## WPd₃Cu₂ (P4/mmm, #123)
EAM (force field) results
remark: doubtful: it relaxed to a cell whose proportions differ from the given one's by over 8%
bulk modulus: 156 GPa

## ScAl₂ (P6₃/mmc, #194)
optB88-vdW results
density of states within about 0.4 eV of the Fermi level: 0.606 states/eV per atom

## URuGa (P-62m), (10-10) surface, 17.4 Å film
DFT-r2SCAN results
calculated band gap: 0.00 eV
expt.: bulk URuGa (ZrNiAl type, P-62m): band gap = 0 eV (a metal, no gap)

## TiCu2 (P63/mmc), Zn substituting for Cu (site 1 of 2), 1 in 24
DFT-r2SCAN results
lattice constant a: 4.861 Å
lattice constant c: 7.911 Å
mean distance from the doped site to its 6 nearest neighbours: 2.449 Å
change in volume per atom: 0.467 %

## V₃Pd₂ (I4/mmm, #139), Va_{Pd} (q = 0), 25-site supercell, μ_V at the V-rich limit
rev-vdW-DF2 results
remark: doubtful: it includes the strain energy of another functional's geometry
formation energy: 1.49 eV

## ScI₃ (R3̄, #148), 2D slab, 3 layers thick
rVV10 results
cleavage energy: 0.29 J/m²

## MgZr₃Pt₂PdAl₂ (Cm, #8), Al_{Pt} (q = 0), 27-atom supercell, elemental reference states
DFT-PBEsol results
formation energy: 1.69 eV

## HfMoN (P3m1, #156), P_{N}, 1 of 9 replaced
SCAN+rVV10 results
remark: doubtful: it includes the strain energy of another functional's geometry
substitution energy: 1.31 eV

## Tl₂RuCl₂Br₄(001) surface (C2/m, #12), 11.6-Å-thick slab
DFT-HSE06 results
remark: doubtful: this k-mesh is coarse for a metal
ionization energy: 6.56 eV

## α′-Ag₃In, Ga_{In}, 1 of 8 replaced
DFT-HSE06 results
substitution energy: 0.28 eV

## AgCu₂ (I4/mmm, #139)
DFT-r2SCAN results
density of states within about 0.4 eV of the Fermi level: 0.288 states/eV per atom

## TiPo (P63/mmc), (10-10) surface, 12.9 Å film
LDA (VWN) results
density of states within about 0.2 eV of the Fermi level: 1.145 states/eV per atom

## Ag2ZrCl6 (R-3), (11-20) surface, 9.9 Å film
DFT-PBEsol results
mean distance to the nearest neighbour: 2.383 Å
distance between the film's outermost nuclei: 10.89 Å
shortest distance between two atoms: 2.319 Å

## TiSnS₃Se (Imm2, #44)
optB88-vdW results
density of states within about 0.4 eV of the Fermi level: 0.232 states/eV per atom

## Y8NSe3S3 (R-3m), neutral Y interstitial, 30-atom cell
HISS results
density of states within about 0.4 eV of the Fermi level: 0.342 states/eV per atom

## Co2Al3Si (Fd-3m), Fe substituting for Co, 1 in 8
DFT-HSE06 results
substitution energy: 0.99 eV

## TiWNi2Si2 (P21/m), Al substituting for Ni (site 2 of 2), 1 in 8
DFT-HSE06 results
substitution energy: 0.94 eV

## Ta₄W₅(101) surface (I4/mmm, #139), 9.1-Å-thick slab
DFT-r2SCAN results
mean distance to the nearest neighbour: 2.648 Å
distance between the film's outermost nuclei: 7.849 Å
shortest distance between two atoms: 2.581 Å

## LiMgWPd₉ (I4/mmm, #139)
AM05 results
density of states within about 0.4 eV of the Fermi level: 0.769 states/eV per atom

## TiNiAg (I4mm), Zn substituting for Ni, 1 in 9
PBEsol+DMFT results
largest lasting moment of a d shell in the paramagnet: 0.140 μB
largest instantaneous moment of a d shell: 1.663 μB

## Zr₆FeSb₂ (P31m, #157), Hf_{Zr} (14-fold site), 1 of 18 replaced
MS-PBEl results
density of states within about 0.4 eV of the Fermi level: 0.951 states/eV per atom

## Fe₂PtNi(101̄0) surface (R3̄m, #166), 4.5-Å-thick slab
DFT-PBEsol results
work function: 4.97 eV

## MnC₂O₆ (R3̄, #148), 2D slab, 4 layers thick
DFT (LDA) results
magnetic moment: 0.33 μB per atom

## Ca₃PtGa₃Sn₂ (P31m, #157), Bi_{Sn}, 1 of 6 replaced
mBEEF results
remark: doubtful: it includes the strain energy of another functional's geometry
substitution energy: -0.36 eV

## SnGe₃ (I4̄2d, #122), Sb_{Sn}, 1 of 8 replaced
SevenNet-0 (machine-learned potential) results
substitution energy: 0.14 eV

## Co₂Pd₂Ni₅ (C2/m, #12)
rMS-RPBEl results
density of states within about 0.4 eV of the Fermi level: 0.964 states/eV per atom
spin polarisation near the Fermi level: -67.89 %
largest spin moment on one atom: 1.958 μB

## InAl2As3 (Cmc21), neutral As vacancy (next to 3 Al and 1 In), 36-atom cell
r2SCAN+D3(BJ)-ATM results
net spin moment of the cell: 1 μB
largest spin moment on one atom: 0.103 μB

## NaLi₂LaBi₂ (C2/m, #12), Va_{Bi} (q = 0), 24-atom supercell, elemental reference states
SCAN+rVV10 results
remark: doubtful: it includes the strain energy of another functional's geometry
formation energy: 3.46 eV

## FeBiO₄ (I4₁md, #109), Va_{O} (q = 0) (2-fold site), 36-atom supercell, elemental reference states
DFT-PBEsol results
formation energy: 1.48 eV

## YRh₂GaSi (P4/nmm, #129), Zr_{Y}, 1 of 8 replaced
r2SCAN+SOC results
remark: doubtful: it includes the strain energy of another functional's geometry
substitution energy: 0.91 eV

## CsRbIn₂Br₄ (C2, #5)
DFT-HSE06 results
remark: doubtful: it relaxed to a cell whose proportions differ from the given one's by over 8%
calculated band gap: 3.16 eV

## Mg3Zn3SeO5 (R32)
DFT-PBEsol results
hole mass (harmonic mean over directions): 0.746 m_e
highest zone-centre vibration of the computed cell: 588.5 cm⁻¹